HfZrO4 (Pc), Sr on Hf's site next to a vacancy of O, polar orthorhombic phase, Hf and Zr in alternate (001) planes, charge +1, spin 1/2, on the O site with 2 Hf and 1 Zr at a mean 2.11 Å, about C1 symmetry, nucleus: O with 1 Hf at 2.11 Å, 2 Zr at 2.17 to 2.18 Å and 1 Sr at 2.72 Å, 2.67 Å from the atom with the most spin by DFT-HSE06 (remark: this charge is never the stable one; the sign means little, as η is near 1) -> quadrupole coupling eQVzz/h of ¹⁷O -1.64 MHz, field-gradient asymmetry η 0.92
zircon-type HfSiO4, silicon–boron complex (Si_Hf–B_Si), charge -1, atom: Si with 5 O at 1.70 to 1.91 Å, part of the defect by DFT-r2SCAN -> Bader charge of Si (ground state) 3.19 e, change in the Bader charge of Si (from the perfect crystal) 0.00 e
alpha-Al2O3 (R-3c), La on Al's site, in its lowest form at each charge by DD-r2SCAN (remark: the supercell may bias an open shell's anisotropy; not checked against measurements) -> lowest principal value of the elastic dipole (positive if it expands the crystal) (charge +2, Fermi level at the valence band top) 28.8 eV, middle principal value of the elastic dipole (positive if it expands the crystal) (charge +2, Fermi level at the valence band top) 35.1 eV, highest principal value of the elastic dipole (positive if it expands the crystal) (charge +2, Fermi level at the valence band top) 42.6 eV
[Ba(C2O4)(OH)(H2O)6]- in aqueous media, distorted dodecahedral, singlet, ligand bound by 1 carboxyl O; ligand, in any protonation state: oxalate by B3LYP-D4/C-PCM with no outer waters -> O-H bond length of the most positive H 0.970 Å, zero-point energy 468.3 kJ/mol, coordination number of Ba 8
InAl3As4 (P-43m), Ca on Al's site, an ordered alloy by DD-RSH-CAM -> distance from the Ca atom to its nearest neighbour, As (charge 0) 2.77 Å, displacement of the Ca atom from the lattice site (charge 0) 0.34 Å, distance from the Ca atom to its nearest neighbour, As (charge -1) 2.76 Å, displacement of the Ca atom from the lattice site (charge -1) 0.04 Å
CuAl2 (I4/mcm, no. 140), lanthanum-on-aluminum substitution (La_Al), rich limits from the elemental reference phases or the onset of spontaneous vacancy formation, neglecting secondary compound phases by DFT-r2SCAN (remark: not checked against measurements) -> solution energy (Cu-rich, La from bulk La) -0.09 eV, solution energy (Al-rich, La from bulk La) 0.15 eV
Aurivillius-phase SrBi2Ta2O9 (Cmc21, no. 36), gallium-on-strontium substitution (Ga_Sr), chemical potentials referenced to the elemental phases by rev-vdW-DF2 with HSE06 band edges (remark: not checked against measurements) -> formation energy with Fermi level in mid gap 4.39 eV, most stable charge with Fermi level in mid gap 1 e
c-Si, silicon–antimony complex (Si_i–Sb_Si), magnetic moment 0 μB in charge state +1 and 1 μB in charge state 0, metastable configuration in charge states +1 and 0 by DFT-r2SCAN (remark: this method missed its lab check) -> transition level above valence band (+1/0) 0.61 eV, transition level below conduction band (+1/0) 0.17 eV
amorphous Ga-Zn oxide (Ga:Zn = 2:1), O atom (bonded to 3 Ga and 1 Zn; 2.88 Å from the defect) at an O vacancy (charge 0; the missing O was bonded to 2 Ga and 2 Zn; nearest metals Ga at 1.6 Å, Ga at 1.8 Å, Zn at 2.5 Å, Zn at 2.6 Å and Zn at 2.8 Å) by HSE06 on r2SCAN geometries (remark: such values missed their lab check; a learned potential made the glass) -> quadrupole coupling C_Q of ¹⁷O -1.93 MHz
dissociation of adsorbed CH3CH2I to adsorbed CH2CH2I and H on Ir(111) with 3.1 preadsorbed acetylacetonate ligands per nm², 1.61 nm² cell, acac: acetylacetonate by harmonic transition-state theory on RPBE//rev-vdW-DF2 (remark: the layer has a lower arrangement that the search missed; the barrier may be too high, as the path starts above the reactants' lowest state; the layer rearranges into a higher form than its reference, and a lower one may exist; the search may have missed a lower arrangement of the layer) -> log10 of the reaction probability per collision from the gas (300 °C, if the layer doesn't block it) -25.7
α-PdCl2(110), ligand transfer Cl* + Hacac → acac* + HCl, which hands acac to a top Pd atom (originally bonded to 4 Cl), 1.55 nm² cell by RPBE//r2SCAN+rVV10 (remark: r2SCAN+rVV10 missed its lab check on barriers; a lower path may exist; the product has a lower form; the saddle may be that of another motion) -> overall barrier (largest rise from any state to a later one, desorption included) 2.08 eV
gaseous MnO2Cl, name: chlorodioxomanganese by binary-encounter-Bethe (BEB) theory on Hartree-Fock orbitals with an ωB97M-V threshold (remark: not checked against measurements; its ionization threshold is unsure; Hartree-Fock's electronic state differs from DFT's, so it's rougher; a ground state's spin is unsure) -> electron-impact ionization rate coefficient (Maxwellian electrons, kT = 2 eV) 7.8e-17 m³/s
AlN(0001) slab with three F adatoms per four first-layer Al atoms, surface Al atom (bonded to F and 3 N; 1.7 Å below the adsorbate-free surface's top heavy atom) beside intact adsorbed NH3, coverage 1.00 × 10¹⁴ cm⁻² by r2SCAN+rVV10 (remark: the slab has an unscreened polarization field; a bond of the surface opens) -> bond length Al-F 1.67 Å, shortest bond length Al-N 1.90 Å, longest bond length Al-N 1.92 Å
hexagonal La2O3, vacancy–zirconium complex (v_La–Zr_La), charge-state-specific ground-state geometry by DFT-HSE06 (remark: not checked against measurements) -> lowest principal value of the elastic dipole (positive if it expands the crystal) (charge -2, Fermi level at the valence band top) 0.0 eV, middle principal value of the elastic dipole (positive if it expands the crystal) (charge -2, Fermi level at the valence band top) 4.0 eV, highest principal value of the elastic dipole (positive if it expands the crystal) (charge -2, Fermi level at the valence band top) 6.1 eV
gaseous SiBr, name: bromosilylidyne radical by binary-encounter-Bethe (BEB) theory on G0W0 levels//ωB97X-D3(BJ) (remark: not checked against measurements) -> total electron-impact ionization cross section at 8 eV 0.101 Å², total electron-impact ionization cross section at 10 eV 0.525 Å², total electron-impact ionization cross section at 12 eV 1.13 Å², total electron-impact ionization cross section at 15 eV 2.73 Å², total electron-impact ionization cross section at 20 eV 4.93 Å², total electron-impact ionization cross section at 30 eV 7.30 Å²
SiH2I2(ads) → SiH2I(ads) + I(ads) on Si-terminated PtSi(011), axes b < a < c, at an Si precoverage of 15.8 nm⁻², surface cell area 1.58 nm² by r2SCAN+rVV10//rev-vdW-DF2 (remark: the same calculation in rev-vdW-DF2 missed its lab check on clean surfaces' barriers; the search may have missed a lower arrangement of the layer) -> activation barrier from the adsorbed reactant 0.25 eV, energy of the transition state relative to the gas-phase reactant -0.38 eV